First-principles data

We ran HSE06@PBE on rhombohedral ordered Mg0.5Cd0.5S (space group R3m, #160) (+3% biaxial (10-10) strain at constant perpendicular cell length) and found that its computed smallest valence-to-conduction band gap at the same k-point is 2.622 eV.
When orthorhombic ordered Ba0.5Sr0.5TiO3 (space group Amm2, #38) (+3% biaxial strain parallel to (001)) is calculated with LDA, the computed VBM–CBM gap is 1.87 eV. In the lab, Ba0.5Sr0.5TiO3 (alloy, Pm-3m) shows an optical gap of 3.05 eV (film, spin-coated at 5500 rpm on Si(100), annealed 850 C, reflectance Tauc plot).
We ran PBEsol on HfC (space group Fm-3m) (on the lattice of TiC) and found that its Hill-averaged Poisson ratio is 0.274, its longitudinal sound velocity vl (polycrystalline) is 7.662 km s⁻¹, its transverse sound velocity vt of the polycrystalline aggregate is 4.279 km s⁻¹ and its Debye temperature from elastic constants is 660.4 K. In experiments on unstrained HfC (NaCl type, Fm-3m), the Debye temperature is 552 K (from elastic constants). In experiments on unstrained HfC (rock salt, Fm-3m), the Poisson's ratio is 0.17.
When tetragonal Au2CuIn (space group P4/mmm, #123) (+3% biaxial strain parallel to (001)) is calculated with PBE, the lattice parameter a is 4.346 angstrom, the c is 3.753 angstrom, the ρ_calc is 13.40 g/cm^3, the mean nearest-neighbour (NN) spacing is 2.871 angstrom, the shortest Cu–neighbor distance in the first coordination shell is 2.871 angstrom and the largest Cu–ligand distance in the first coordination shell is 3.073 angstrom.